Computed values

1. Ge2SeS (R3m): r2SCAN+rVV10 valence-band hole effective mass within the ab plane 1.5 m₀, c-axis hole mass m_h,c 0.20 m₀